First-principles data

| compound | symmetry | method | distance to the next valence band [eV] |
|---|---|---|---|
| Ca4Te2SeS | P2/m | r²SCAN+rVV10 | 0.01 |
| SrZnOSe | #19 | r²SCAN | 0.01 |
| K2TiSeS2 | #63 | r²SCAN+rVV10 | 0.21 |
| SrPbHg2F8 | I-4m2 | r²SCAN | 1.09 |
| Cs2H2Cl3F | #42 | r²SCAN+rVV10 | 0.27 |
| RbCdScSe3 | #11 | r²SCAN+rVV10 | 0.00 |
| Sr2LaGa11O20 | #8 | r²SCAN | 0.03 |
| Ca3V2O8 | R-3m | r²SCAN | 0.07 |
| C13H9BrN4 | #9 | r²SCAN+rVV10 | 0.13 |
| NaZn(OH)3·3H2O | #2 | r²SCAN+rVV10 | 0.03 |
| C14H23NOSi | P-1 | r²SCAN+rVV10 | 0.06 |
| CuInSb2Se5 | #36 | r²SCAN+rVV10 | 0.14 |
| Sr4Ga2O7 | #14 | r²SCAN | 0.00 |
| NaSrSmCl6 | #163 | r²SCAN+rVV10 | 0.01 |
| NaLiAl4Si2O10(OH)2 | C2 | r²SCAN | 0.00 |
| Li2Ba2CeS5 | #12 | r²SCAN | 0.00 |